{"compound": "SiH4 adsorbate on a fluorinated m-ZrO2(-111) slab, 18.0 F atoms/nm²", "system": "not dissociated, surface concentration 0.75E14 cm-2", "method": "r2SCAN+rVV10", "remark": "not checked against measurements; the surface is metastable, as it has a lower form", "electronic adsorption energy ΔE_ads, exothermic negative [eV]": -0.31}